Q: What does HSE give for F on O's site in amorphous InGaZnO4 of low density (5.53 g/cm³) (at an O site originally bonded to In at 2.13 Å, In at 2.16 Å, In at 2.22 Å, In at 2.34 Å) (remark: a learned potential made the glass; not checked against measurements; one site in one model)?
A: The reaction energy for filling the oxygen vacancy with ½F$_{2}$ (charge state 0 → +1, Fermi level at the CBM, negative if favorable) is -4.03 eV and the reaction energy for filling the oxygen vacancy with ½F$_{2}$ (charge state +2 → +1, Fermi level at the CBM, negative if favorable) is -5.28 eV.